diamond cubic Si, substitutional Mg dopant (MgSi), charge 0, spin 1, about C3v symmetry, nucleus: Si with 3 Si at 2.33 Å and 1 Mg at 2.49 Å, 4.18 Å from the atom with the most spin
functional: hybrid DFT (HSE06)
remark: rough, as it's sensitive to the k-mesh; the isotropic part lacks core polarization
isotropic ²⁹Si hyperfine coupling a: 6.67 MHz
axial ²⁹Si hyperfine coupling b (A∥ = a + 2b): 0.32 MHz